When the gas-phase reaction CH3CH(OH)CH2NCH2 → CH3C(CH2)OH + CH2NH is calculated with optB88-vdW//PBE0-D3(BJ) (remark: not checked against measurements), the ΔH_rxn at 298 K is 59.3 kJ/mol.